Simulation summary

Calculations on HfZrCu(100) surface (space group #107) (4.7 Å slab) with DFT (PBE) yield a calculated band gap of 0.00 eV.
With DFT (PBE), we obtain for a V_Zn^{0} center (4-fold site) in Ni3Zn2O8 (space group #186) (26-atom cell, μi = μi(pure element)) a formation energy of 4.59 eV.
Calculations on a two-dimensional crystal of 1T'-MoTe2 (2-layer stack) with PBE+D3(BJ) yield a cleavage energy of 0.62 J/m².
Calculations on a S_N center (next to 2 In, 2 Sc and 2 Y) in YSc2InN4 (space group #47) (1 out of 16) with DFT (PBEsol) yield a lattice constant a of 3.310 Å, a lattice constant b of 4.695 Å, a lattice constant c of 6.544 Å, a mean distance from the doped site to its 6 nearest neighbours of 2.499 Å and a change in volume per atom of 3.068 %.